DFT results

With r2SCAN+D3(BJ)-ATM, we obtain for the (0 1 0) face of strontium orthogermanate (Fddd) (13.0 Å thick film) an ionization energy of 5.44 eV.

With rVV10, we obtain for a two-dimensional (2D) nanosheet of ordered Sn₀.₈Ge₀.₂Se₂ (C2/m) (layer number N = 1) an ionization energy of 6.03 eV.

With HSE06, we obtain for the (1 0 0) face of In₂AlN₃ (I-4m2) (6.7 Å thick film) an ionization energy of 5.76 eV.

With r2SCAN+D3(BJ), we obtain for the (0 1 0) face of SrYCuS₃ (P2₁/m) (5.8 Å thick film) an ionization energy of 4.57 eV.